Computed values

| compound | space group | case | method | remark | result |
|---|---|---|---|---|---|
| CeS | Fm-3m | - | r²SCAN | doubtful | electronic density of states near the Fermi level (within about 0.2 eV) 1.828 states/eV per atom |
| AuCu | P$\bar{6}$m2, hexagonal | (11$\bar{2}$0) surface plane, 5.7 Å thick layer | MACE-MPA-0 (machine-learned potential) | - | surface energy σ 0.9 J/m2 |
| NaLiNb$_{2}$Br$_{12}$ | Pc, monoclinic | S replacing Br (site 4 of 12), 1 of 24 replaced | r2SCAN+D3(BJ) | - | total magnetic moment per cell 1 Bohr magnetons; largest on-site spin moment 0.341 Bohr magnetons |
| NbSTe | R3m, rhombohedral | freestanding sheet, 2-layer slab | PBE+D3(BJ) | doubtful | electron work function 5.2 eV |